Computed values

Q: What does SevenNet-0 (machine-learned potential) give for YMnFeGe2 [F222, no. 22]?
A: The ΔE_mix vs. I4/mmm YMn2Ge2 and I4/mmm YFe2Ge2 is 2.759 meV per atom.